The (110) surface plane of half-Heusler MgCuSn (d_slab = 6.5 Å) was studied in DFT (PBEsol), where its average nearest-neighbor distance ⟨dNN⟩ equals 2.623 Å, its slab thickness between the outermost nuclei equals 4.479 Å and its shortest interatomic contact equals 2.584 Å.
Within DFT (PBEsol), the (110) surface of half-Heusler ScAuSn (space group F-43m) (4.5 Å film) is found to have an average nearest-neighbor distance ⟨dNN⟩ of 2.687 Å, a slab thickness between the outermost nuclei of 2.504 Å and a shortest interatomic contact of 2.613 Å.
Within DFT (LDA), the (110) surface plane of InLiO (space group No. 123) (d_slab = 10.4 Å) is found to have an average nearest-neighbor distance ⟨dNN⟩ of 2.066 Å, a slab thickness between the outermost nuclei of 8.796 Å and a shortest interatomic contact of 1.931 Å.
The (010) surface plane of HfWO₄ (space group No. 47) (d_slab = 3.4 Å) was studied in DFT (PBEsol), where its average nearest-neighbor distance ⟨dNN⟩ equals 1.986 Å, its slab thickness between the outermost nuclei equals 2.428 Å and its shortest interatomic contact equals 1.940 Å.